unmodified copper (100), ordered monolayer of the phosphonic acid C18H39O3P (R-PO(OH)2 → RPO3* + H2, R = octadecyl), coverage 5.26 molecules nm⁻², 2 per surface cell | optB88-vdW on rev-vdW-DF2 geometries (remark: this kind of calculation missed its lab check; such changes were mostly too negative; noisy by about 0.05 eV) | change in work function on coating 0.37 eV